1. C3HfWZr in P63mc, no. 186: r2SCAN meta-GGA density 11.53 g/cm3, decomposition energy ΔE_d (compound minus competing phases) 18 meV atom⁻¹, crystal binding energy relative to isolated atoms 7.88 eV per atom, density of states at the Fermi energy 0.02 per eV per atom
2. AsB5P4 in C2221, no. 20: r2SCAN+rVV10 net magnetic moment μ 0.00 μB/atom
3. Cd4Ta2O9 in P-3c1: r2SCAN meta-GGA bulk modulus B 152 GPa
4. RbInMo8O16 in P-1: r2SCAN meta-GGA bulk modulus B 83 GPa